DFT results

Crystal & Space group & Case & Functional & Remark & E_surf [J/m^2] \\
\hline
(010) Rb2NiS2 surface & Immm, orthorhombic & 10.7 Å thick film & HSE06 & doubtful: it includes the strain energy of another functional's geometry & 0.63 \\
(11-20) Fe3CoNi surface & R3m, rhombohedral & 3.7 Å thick film & PBEsol & not the ground state & 2.69 \\